When monoclinic Ni3SnSe4 (C2, monoclinic) is calculated with r²SCAN, the Ni 3d partial density of states at the Fermi level per eV per Ni atom is 0.60, the Sn 5s partial density of states at the Fermi level per eV per Sn atom is 0.034, the Sn 5p partial density of states at the Fermi level per eV per Sn atom is 0.064 and the Se 4p partial density of states at the Fermi level per eV per Se atom is 0.16.
We ran r²SCAN on TiMo2Ge6 (C222) and found that its Ti 3d partial density of states at the Fermi level per eV per Ti atom is 0.97, its Mo 4d partial density of states at the Fermi level per eV per Mo atom is 0.65, its Ge 4s partial density of states at the Fermi level per eV per Ge atom is 0.016 and its Ge 4p partial density of states at the Fermi level per eV per Ge atom is 0.073.
When HfZr2Ni2AuZn3 (Amm2) is calculated with r²SCAN, the Hf 5d partial density of states at the Fermi level per eV per Hf atom is 0.81, the Zr 4d partial density of states at the Fermi level per eV per Zr atom is 0.88, the Ni 3d partial density of states at the Fermi level per eV per Ni atom is 0.34, the Au 5d partial density of states at the Fermi level per eV per Au atom is 0.068 and the Zn 3d partial density of states at the Fermi level per eV per Zn atom is 0.009.
When orthorhombic YPtSn2 (Cmcm, orthorhombic) is calculated with r²SCAN, the Y 4d partial density of states at the Fermi level per eV per Y atom is 0.48, the Pt 5d partial density of states at the Fermi level per eV per Pt atom is 0.18, the Sn 5s partial density of states at the Fermi level per eV per Sn atom is 0.059 and the Sn 5p partial density of states at the Fermi level per eV per Sn atom is 0.18.
We ran r²SCAN+U on monoclinic Ca2LaMn4AmO12 (Pm, monoclinic) and found that its O 2p partial density of states at the Fermi level per eV per O atom is 0.10.
We ran r²SCAN on tetragonal MgZrTi2 (P4mm, tetragonal) and found that its Zr 4d partial density of states at the Fermi level per eV per Zr atom is 0.98 and its Ti 3d partial density of states at the Fermi level per eV per Ti atom is 0.67.
When monoclinic KHf2Te4 (C2/m, monoclinic) is calculated with r²SCAN+rVV10, the Hf 5d partial density of states at the Fermi level per eV per Hf atom is 0.98, the Te 5s partial density of states at the Fermi level per eV per Te atom is 0.004 and the Te 5p partial density of states at the Fermi level per eV per Te atom is 0.098.
When tetragonal Nb2MoCu (P4/mmm, tetragonal) is calculated with r²SCAN, the Nb 4d partial density of states at the Fermi level per eV per Nb atom is 1.14, the Mo 4d partial density of states at the Fermi level per eV per Mo atom is 0.49 and the Cu 3d partial density of states at the Fermi level per eV per Cu atom is 0.26.
When orthorhombic TaNiRhIr (Pmmm, orthorhombic) is calculated with r²SCAN, the Ta 5d partial density of states at the Fermi level per eV per Ta atom is 0.13, the Ni 3d partial density of states at the Fermi level per eV per Ni atom is 0.47, the Rh 4d partial density of states at the Fermi level per eV per Rh atom is 0.37 and the Ir 5d partial density of states at the Fermi level per eV per Ir atom is 0.36.
When MoFe11C4 (P1) is calculated with r²SCAN, the Mo 4d partial density of states at the Fermi level per eV per Mo atom is 0.69, the Fe 3d partial density of states at the Fermi level per eV per Fe atom is 0.60 and the C 2p partial density of states at the Fermi level per eV per C atom is 0.17.
We ran r²SCAN on cubic Al5Se8 (F-43m, cubic) and found that its Al 3p partial density of states at the Fermi level per eV per Al atom is 0.055 and its Se 4p partial density of states at the Fermi level per eV per Se atom is 0.93.
We ran r²SCAN on monoclinic La3Pd4Ga2 (C2/m, monoclinic) and found that its La 5d partial density of states at the Fermi level per eV per La atom is 0.94, its La 4f partial density of states at the Fermi level per eV per La atom is 0.11, its Pd 4d partial density of states at the Fermi level per eV per Pd atom is 0.19, its Ga 4s partial density of states at the Fermi level per eV per Ga atom is 0.047 and its Ga 4p partial density of states at the Fermi level per eV per Ga atom is 0.89.
We ran r²SCAN on hexagonal Ba3AcIr2O9 (P63/mmc, hexagonal) and found that its Ba 5d partial density of states at the Fermi level per eV per Ba atom is 0.045, its Ac 6d partial density of states at the Fermi level per eV per Ac atom is 0.027, its Ac 5f partial density of states at the Fermi level per eV per Ac atom is 0.055, its Ir 5d partial density of states at the Fermi level per eV per Ir atom is 1.27 and its O 2p partial density of states at the Fermi level per eV per O atom is 0.24.
When orthorhombic Sc2IrGa6 (Cmmm, orthorhombic) is calculated with r²SCAN, the Sc 3d partial density of states at the Fermi level per eV per Sc atom is 0.52, the Ir 5d partial density of states at the Fermi level per eV per Ir atom is 0.35, the Ga 4s partial density of states at the Fermi level per eV per Ga atom is 0.032 and the Ga 4p partial density of states at the Fermi level per eV per Ga atom is 0.18.
When tetragonal HfFeCoB2 (I-4m2, tetragonal) is calculated with r²SCAN, the Hf 5d partial density of states at the Fermi level per eV per Hf atom is 0.42, the Fe 3d partial density of states at the Fermi level per eV per Fe atom is 0.92, the Co 3d partial density of states at the Fermi level per eV per Co atom is 0.76 and the B 2p partial density of states at the Fermi level per eV per B atom is 0.17.
We ran r²SCAN on hexagonal TiNiZn (P-62m, hexagonal) and found that its Ti 3d partial density of states at the Fermi level per eV per Ti atom is 1.16, its Ni 3d partial density of states at the Fermi level per eV per Ni atom is 0.45 and its Zn 3d partial density of states at the Fermi level per eV per Zn atom is 0.016.
We ran r²SCAN+rVV10 on monoclinic Cs2CeThSe4 (P2/m, monoclinic) and found that its Ce 5d partial density of states at the Fermi level per eV per Ce atom is 0.93, its Ce 4f partial density of states at the Fermi level per eV per Ce atom is 2.00, its Th 6d partial density of states at the Fermi level per eV per Th atom is 1.57, its Th 5f partial density of states at the Fermi level per eV per Th atom is 0.33 and its Se 4p partial density of states at the Fermi level per eV per Se atom is 0.075.
When orthorhombic NiP (Pbca, orthorhombic) is calculated with r²SCAN, the Ni 3d partial density of states at the Fermi level per eV per Ni atom is 0.31 and the P 3p partial density of states at the Fermi level per eV per P atom is 0.20.
When tetragonal V2CoPd9 (P4/mmm, tetragonal) is calculated with r²SCAN, the V 3d partial density of states at the Fermi level per eV per V atom is 1.70, the Co 3d partial density of states at the Fermi level per eV per Co atom is 0.99 and the Pd 4d partial density of states at the Fermi level per eV per Pd atom is 0.67.
We ran r²SCAN on MgFe6Ge4 (R-3m) and found that its Fe 3d partial density of states at the Fermi level per eV per Fe atom is 0.44, its Ge 4s partial density of states at the Fermi level per eV per Ge atom is 0.044 and its Ge 4p partial density of states at the Fermi level per eV per Ge atom is 0.19.
When monoclinic NbRhPt4 (C2/m, monoclinic) is calculated with r²SCAN, the Nb 4d partial density of states at the Fermi level per eV per Nb atom is 0.67, the Rh 4d partial density of states at the Fermi level per eV per Rh atom is 1.61 and the Pt 5d partial density of states at the Fermi level per eV per Pt atom is 0.60.
When La2Co2Zn15 (R-3m) is calculated with r²SCAN, the La 5d partial density of states at the Fermi level per eV per La atom is 0.83, the La 4f partial density of states at the Fermi level per eV per La atom is 0.091, the Co 3d partial density of states at the Fermi level per eV per Co atom is 0.77 and the Zn 3d partial density of states at the Fermi level per eV per Zn atom is 0.008.
We ran r²SCAN on orthorhombic Y6Pd2In (Immm, orthorhombic) and found that its Y 4d partial density of states at the Fermi level per eV per Y atom is 0.74, its Pd 4d partial density of states at the Fermi level per eV per Pd atom is 0.084, its In 5s partial density of states at the Fermi level per eV per In atom is 0.025 and its In 5p partial density of states at the Fermi level per eV per In atom is 0.25.
We ran r²SCAN on orthorhombic RhPtZn6 (Fmmm, orthorhombic) and found that its Rh 4d partial density of states at the Fermi level per eV per Rh atom is 0.51, its Pt 5d partial density of states at the Fermi level per eV per Pt atom is 0.20 and its Zn 3d partial density of states at the Fermi level per eV per Zn atom is 0.009.